Computed values

Q: What does r2SCAN+rVV10 give for a surface Mo atom (bonded to 10 Mo, and to C of the adsorbate; level with the adsorbate-free surface's top heavy atom) beside intact adsorbed Ta(NMe2)5 on clean Mo(110) (coverage 0.89 × 10¹⁴ cm⁻²) (remark: partly dissociated, with a bond stretched by over 18%; at best metastable, as a reacted form is lower)?
A: The shortest Mo–Mo bond is 2.65 Å, the maximum bond distance r_max(Mo–Mo) is 3.17 Å and the molybdenum–carbon bond distance to the adsorbate is 2.61 Å.